{"compound": "MgMnIn4Se8", "space_group": "R3m", "method": "r²SCAN+rVV10", "rms displacement at 298 K (Se, c) [Å]": 0.110, "rms displacement at 298 K (Se, perpendicular to c) [Å]": 0.117}
{"compound": "NiPbSr3O6", "space_group": "R-3c", "system": "temperature: 300 K", "method": "r²SCAN+U", "frequency below which heat is carried in 100 nm grains (50%) [cm-1]": 69, "frequency below which heat is carried in 100 nm grains (90%) [cm-1]": 209}
{"compound": "α-Mg2C3", "system": "free holes", "method": "HSE06 + SOC", "Seebeck coefficient at 600 K (doping 1e+18 per cm³) [μV/K]": 689, "Seebeck coefficient at 600 K (doping 1e+19 per cm³) [μV/K]": 491, "Seebeck coefficient at 600 K (doping 1e+20 per cm³) [μV/K]": 295, "Seebeck coefficient at 600 K (doping 1e+21 per cm³) [μV/K]": 124}
{"compound": "chalcopyrite AgAlS2", "space_group": "I-42d", "method": "r²SCAN", "largest Pockels coefficient [pm/V]": 1.90, "largest n3r [pm/V]": 23.0, "largest n3r over the permittivity along the field [pm/V]": 3.02}